an isolated neutral N–Nb atom pair (most stable electronic state found within the spin-unrestricted approach) was studied in scalar-relativistic r2SCAN, where its net number of unpaired spins (0.15 Å apart) equals 0.00, its net number of unpaired spins (0.2 Å apart) equals 0.00, its net number of unpaired spins (0.25 Å apart) equals 2, its net number of unpaired spins (0.3 Å apart) equals 2, its net number of unpaired spins (0.35 Å apart) equals 2 and its net number of unpaired spins (0.4 Å apart) equals 2.
an isolated neutral P–Pt atom pair (most stable electronic state found within the spin-unrestricted approach) was studied in scalar-relativistic Hartree-Fock (remark: unlike r2SCAN's), where its net number of unpaired spins (1.2 Å apart) equals 3, its net number of unpaired spins (1.3 Å apart) equals 3 and its net number of unpaired spins (2 Å apart) equals 3.
Within scalar-relativistic MP2, an isolated neutral Al–Cl atom pair (most stable electronic state found within the spin-unrestricted approach) (remark: unlike r2SCAN's) is found to have a net number of unpaired spins (0.6 Å apart) of 0.00.
an isolated neutral H–P atom pair (most stable electronic state found within the spin-unrestricted approach) was studied in scalar-relativistic r2SCAN, where its net number of unpaired spins (0.6 Å apart) equals 2, its net number of unpaired spins (0.7 Å apart) equals 2, its net number of unpaired spins (0.8 Å apart) equals 2, its net number of unpaired spins (0.9 Å apart) equals 2, its net number of unpaired spins (1 Å apart) equals 2 and its net number of unpaired spins (1.1 Å apart) equals 2.